DFT results

GaS (space group R-3m), sheet, 2 ML | PBE+D3(BJ) | effective mass of electrons: 0.20 m0